Calculated properties

formula	space group	case	method	remark	result	experimental value
Se6Sn5	C2/m	-	HSE06	-	density of states within about 0.4 eV of the Fermi level 0.335 states/eV per atom	-
LuO3Sc	Pnma	(001) surface plane, 10.6 Å thin film	HSE06	-	calculated smallest direct gap 4.969 eV	-
γ-TeO2	P212121	-	SG4	-	calculated band gap 3.04 eV	TeO2 (amorphous): optical gap 3.37 eV
Ge3PdPt7Si5	Pm	neutral vacancy on the Pt sublattice (VPt) (next to 4 Ge, 4 Pt and 2 Si), 32-site supercell	r²SCAN	-	density of states within about 0.4 eV of the Fermi level 0.242 states/eV per atom	-
ordered Mg0.5Zn1.5RhSi	P3m1	Bi at the Si position (BiSi) (site 1 of 2), sublattice concentration 1/8	PET-OMat-S (machine-learned potential)	-	substitution energy 1.99 eV	-
F6MoSr	I4/m	(110) surface plane, 4.3 Å thin film	AM05	-	spin polarisation near the Fermi level 100 %; largest spin moment on one atom 1.554 μB	-
AlCaPt	-	thin film exposing the (100) face, roughly 7 Å in thickness, outermost Al sites occupied by Si	HSE06	-	work function 4.10 eV	-
BaCl4Pd	Pbcn	Ga at the Pd position (GaPd), sublattice concentration 1/4	PBEsol+DMFT	-	largest lasting moment of a d shell in the paramagnet 0.770 μB; largest instantaneous moment of a d shell 0.916 μB	-
As2ClFMg2O8Pb2	C2	-	HSE06	doubtful	hole mass (harmonic mean over directions) 4.431 m_e	-
CaRuY2	P4/mmm	(110) surface plane, 4.8 Å thin film	HSE06	-	calculated band gap 0.00 eV	-
Al2GaSb3	Cc	-	PBEsol	-	calculated band gap 0.90 eV	-
Sr2LaMn2O7	I4mm	neutral O vacancy (site 2 of 5), 48-atom cell	r²SCAN	-	mean outward shift of the defect site's first shell of neighbours 0.074 Å; largest shift of a host atom 0.126 Å	-